With SCAN+rVV10, we obtain for Cd_{B} (4-fold site) in MgB₄ (magnesium tetraboride) (Pnma, orthorhombic) (site fraction 1/32) (remark: doubtful: it includes the strain energy of another functional's geometry) a substitutional energy of 5.56 eV.
With hybrid DFT (HSE06), we obtain for a sheet of ZnBi2F12 a theoretical largest E_g near the Fermi energy of 4.744 eV and a theoretical highest occupied to lowest unoccupied eigenvalue gap of 4.744 eV.
Calculations on Se substituting for P (site 1 of 6) in InAlP2 (Cm) (1 in 18) with r2SCAN+D3(BJ) (remark: doubtful) yield a substitutional energy of 0.53 eV.
With PET-MAD-S 1.6 (machine-learned potential), we obtain for a neutral As vacancy (site 1 of 5) in As10Te3 (R-3m) (52-atom cell, As-rich) (remark: doubtful: it includes the strain energy of another functional's geometry) a defect formation energy of 1.08 eV.
Calculations on CaPb₂Te₃ (010) (Immm, orthorhombic) (d_slab = 9.6 Å) with vdW-DF3-opt1 yield a VBM depth below vacuum of 4.73 eV.
Calculations on Zr₂NiCu₃Si₄ (P-4m2, tetragonal) with DFT (PBEsol) yield a density of states N(E) averaged over approximately E_F ± 0.4 eV of 0.242 states/eV per atom.
With HISS+SOC, we obtain for a (110) surface slab of Zr₄NbPd₃ (~7 Å thick, outermost Pd replaced by Pt) a density of states N(E) averaged over approximately E_F ± 0.2 eV of 0.914 states/eV per atom.
With optB88-vdW, we obtain for CaMg₃Nb₂N₆ (P1, triclinic) a hole effective mass (harmonic mean over directions) of 0.663 m_e and a ΔE_mix vs. C2/c Ca₂NbN₃ and C2/c Mg₂NbN₃ of 27.41 meV per atom.
Calculations on neutral Ti_{Ge} in Ti₂VGe₂ (P4/mbm, tetragonal) (cell size N_atoms = 30) with WC yield a density of states N(E) averaged over approximately E_F ± 0.4 eV of 0.758 states/eV per atom.
With PET-OMAD-S (machine-learned potential), we obtain for the (11-20) surface of Y4InSnC2 (P-6m2) (8.9 Å film) a surface energy of 1.08 J m-2.
With rev-vdW-DF2, we obtain for SbSeO (C2) a theoretical minimum direct band gap of 0.980 eV.
Calculations on Zr_{Al} in C11b Cr₂Al (I4/mmm, tetragonal) (site fraction 1/9) with hybrid DFT (HSE06) yield a density of states N(E) averaged over approximately E_F ± 0.4 eV of 0.463 states/eV per atom.
With DFT (r2SCAN), we obtain for YbMn₂Ge₂ (I4/mmm, tetragonal) (remark: 4f moments left out) a net magnetization of 0.97 μB per atom.
Calculations on IrNi₅ (C2/m, monoclinic) with DFT (PBEsol) yield a polycrystalline longitudinal elastic wave velocity v_l of 5.651 km/s, a shear sound speed (polycrystalline) of 2.993 km/s and a Debye temperature from elastic constants of 446.9 K.
With DFT (r2SCAN), we obtain for NbMoN2 (P63/mmc) a density of states N(E) averaged over approximately E_F ± 0.4 eV of 0.275 states/eV per atom.
Calculations on Cd_{Zn} in SrMgZn (P-6m2, hexagonal) (site fraction 1/12) with HISS yield a density of states N(E) averaged over approximately E_F ± 0.4 eV of 0.625 states/eV per atom.
Calculations on neutral Gaᵢ in YPd₅Ga (P4/mmm, tetragonal) (28 atoms per supercell, pure elements as reference) with r2SCAN+D3(BJ) yield a defect formation energy of -1.99 eV.
With DFT (r2SCAN), we obtain for a neutral Ge vacancy in KNaGeO3 (Pna21) (48-atom cell) a mean outward relaxation of the nearest neighbours around the defect of -0.297 Å and a largest atomic shift in the host crystal of 1.813 Å.
With MACE-MPA-0 (machine-learned potential), we obtain for SrRuNiSi₂ (I-4m2, tetragonal) a c44 of 62.98 GPa, a Poisson's ratio from the Hill-averaged bulk and shear moduli of 0.207, a polycrystalline longitudinal elastic wave velocity v_l of 4.905 km/s, a shear sound speed (polycrystalline) of 2.981 km/s and a Debye temperature from elastic constants of 376.3 K.
Calculations on TaMo₅ (10-10) (P-3m1, trigonal) (d_slab = 15.5 Å) with MACE-MPA-0 (machine-learned potential) yield a surface energy of 3.10 J m-2.
Calculations on LaRu₂Si₂N (100) (I4/mmm, tetragonal) (d_slab = 4.1 Å) with DFT (PBEsol) yield a WF of 4.30 eV.
Calculations on a neutral As-on-Al antisite in Al2AsBi (I-42d) (32-atom cell, from the pure elements) with DFT-LDA (remark: doubtful: it includes the strain energy of another functional's geometry) yield a defect formation energy of 1.54 eV.
With DFT-LDA, we obtain for Ge_{Sn} in TaSn₂ (P3₂12, trigonal) (site fraction 1/18) a density of states N(E) averaged over approximately E_F ± 0.4 eV of 0.415 states/eV per atom.
Calculations on a (100) surface slab of YTi₂Ir₂ (approximately 8 Å thick, indexed in the ordered unit cell, with Rh on the outermost Ir sites) with DFT (PBEsol) yield a WF of 3.78 eV.